Simulation summary

NaNO in P21/c, no. 14
functional: r2SCAN shifted to the HSE06 gap
static refractive index n(0): 1.66
ε_inf: 2.76
optical constant n at 589 nm: 1.70
long-wavelength refractive-index anisotropy: 0.239
refractive-index anisotropy at 589 nm: 0.267
Abbe coefficient: 26